| Formula | Symmetry | System | Theory | Result |
|---|---|---|---|---|
| TaAu5 intermetallic | Amm2, no. 38 | neutral vacancy on the Au sublattice (V(Au)) (site 3 of 5), 36-atom supercell | DFT (PBEsol) | density of states N(E) averaged over approximately E_F ± 0.4 eV 0.500 states/eV per atom |
| y-Y2Si2O7 | - | Sn dopant on an Y site (Sn(Y)), substituted fraction x = 1/8 | DFT (PBEsol) | ΔE_sub 6.99 eV |
| Mg4AuCu intermetallic | I422, no. 97 | Mn dopant on a Cu site (Mn(Cu)), substituted fraction x = 1/4 | DFT-LDA | density of states N(E) averaged over approximately E_F ± 0.4 eV 0.446 states/eV per atom; spin polarisation near the Fermi level -16.47 %; maximum atom-resolved spin moment 3.143 μ_B |
| Na3CoO2 (sodium cobalt oxide) | P4_2/mnm, no. 136 | (100) slab, 9.3 Å thin film | HSE06 hybrid DFT | net magnetization 0.33 μB/atom |